an isolated Cu adatom on 2 ML of pseudomorphic Ta on Mo(110) was studied in RPBE (remark: not checked against measurements; the added element's arrangement is assumed), where its hopping diffusion barrier in the easiest direction equals 0.256 eV.

Within r²SCAN+rVV10, W_1 on Cu(110) (remark: this method missed its lab check on barriers; the adatom is metastable, as it's lower once it enters or rearranges the surface; functionals disagree on its spin) is found to have a hopping diffusion barrier in the easiest direction of 0.103 eV, a hopping diffusion barrier in the second easiest direction of 1.729 eV and a barrier for exchange with a surface atom of 0.103 eV.

Within r²SCAN+rVV10, a single Cu adatom on Ru(0001) with Zn in a quarter of its top layer (remark: not checked against measurements; the slab's magnetism may be an artefact; the added element's arrangement is assumed) is found to have a hopping diffusion barrier in the easiest direction of 0.309 eV.

a single W adatom on W(110) with Ga in a quarter of its top layer was studied in r²SCAN+rVV10 (remark: not checked against measurements; the added element's arrangement is assumed), where its hopping diffusion barrier in the easiest direction equals 1.658 eV and its barrier for exchange with a surface atom equals 1.782 eV.